First-principles data

Compound, Symmetry, Method, Remark, Mean electron effective mass [m_e]
orthorhombic MnCs2Se2, #72, DFT-r2SCAN, doubtful, 0.81